First-principles data

orthorhombic Mg2OS (Pmmn, #59) (+1.6% biaxial strain parallel to (001)) was studied in WC, where its theoretical smallest direct gap equals 3.067 eV.